Li₃CuNb₄O₈ [No. 194]; the Bethe-Salpeter equation (on r2SCAN's bands); Eb^BSE (lowest singlet exciton) 0.220 eV; singlet–triplet exchange splitting of the lowest exciton 46.4 meV